Computed values

## Pt2Li3AgH4 (space group C2, monoclinic)
LDA results
remark: doubtful: the cell and its end members may not have kept one structure
energy of mixing from PtAg2H2 and PtLi2H2 in the Immm structure: 2.970 meV/atom